Calculated properties

NbMnB3 (Cmcm)
functional: r2SCAN
G-modulus: 216 GPa
Young's modulus of elasticity: 506 GPa
Poisson's ratio σ: 0.17
ρ: 6.67 g/cm^3
bulk modulus: 256 GPa
universal elastic anisotropy index: 0.08

Li₄AlRuO₆ (C2)
functional: r2SCAN
site-averaged Ru spin moment (incl. induced contributions): 3 μ_B

CaBe2Ge2-type YIr₂Si₂
functional: r2SCAN
ΔEf: -1.1 eV/atom

C₁₄H₁₈Cl₃NO₂S (P2₁)
functional: r2SCAN+rVV10
conduction-band effective mass at 12° from the c axis: 14 m0
electron effective mass along b: 24 m0
me* at 12° from the (100) plane normal: 33 m0

Sc₂FeC₂ (C2/m)
functional: r2SCAN
incompressibility: 122 GPa

NiPt₂Ag (R3m)
functional: r2SCAN
Drude plasma frequency: 6.89 eV
vF,rms: 6.13 ×10⁵ m/s
ρλ: 7.71 ×10⁻¹⁶ Ω m²
smallest principal plasma frequency: 5.23 eV
plasma frequency along the direction where it is highest: 7.59 eV
ρλ product along the best axis: 6.49 ×10⁻¹⁶ Ω m²

LaGdOs2P2O2 (P4mm)
functional: r2SCAN
5d-projected electron count per La site in the occupied bands: 1.4
centroid of the occupied La 5d PDOS (EF = 0): -4.20 eV
4f-projected electron count per La site in the occupied bands: 0.2
centroid of the occupied La 4f PDOS (EF = 0): -3.22 eV
5d-projected electron count per Gd site in the occupied bands: 1.4
centroid of the occupied Gd 5d PDOS (EF = 0): -4.25 eV

LaRh4Bi12 (Im-3)
functional: r2SCAN+rVV10
mean Bader atomic volume of lanthanum: 25.6 Å³
mean Bader atomic volume of rhodium: 20.3 Å³
mean Bader atomic volume of bismuth: 29.6 Å³